Calculated properties

We ran two-component LDA on Hg₃Zr (Pm3̄m) and found that its perfect-crystal positron annihilation lifetime is 148 ps.
We ran two-component LDA on RbFeO2 (Fd-3m) and found that its perfect-crystal positron annihilation lifetime is 197 ps.
We ran two-component LDA on Zr₁₂P₁₃Se₁₁ (Pmm2) and found that its perfect-crystal positron annihilation lifetime is 166 ps.